DFT results

tetragonal TbCuAs2 (No. 129) was studied in r²SCAN, where its mean interband ε2 from 800 to 2500 nm equals 15. rhombohedral Li2PtAl2 (No. 166) was studied in r²SCAN, where its volume equals 14.3 Å³ per atom.